Calculated properties

Compound; Space group; System; Functional; Theoretical bandgap energy [eV]
Al2CNTi4; P-3m1; (0001) biaxial strain, ε = +0.75%; GGA-PBEsol; 0.00